Calculated properties

hexagonal-diamond Ge (P6₃/mmc), (112̄0) facet, hydrogen-terminated film, 8.1 Å thick | DFT (PBE) | surface energy γ relative to the bulk crystal and gas-phase H₂ 0.330 J/m2